Crystal & System & Theory & Remark & Result \\
\hline
MoOCl3 adsorbed on Mo(110) & - & r2SCAN+rVV10//rev-vdW-DF2 & the same calculation in rev-vdW-DF2 missed its lab check; some starts fell apart, so it may be short-lived & adsorption energy (negative values indicate binding) -5.81 eV; energy of formation from Mo(s), HCl(g), H$_{2}$O(g) and H$_{2}$(g) -6.29 eV \\
SOCl$_{2}$/α-cristobalite SiO$_{2}$(101), single-silanol density 4.9 nm⁻² & adsorbed without dissociation, 0.61/nm² & HSE06-D3//r2SCAN+rVV10 & the same calculation in r2SCAN+rVV10 missed its lab check & E$_{ads}$ (negative for stable adsorption) -0.58 eV \\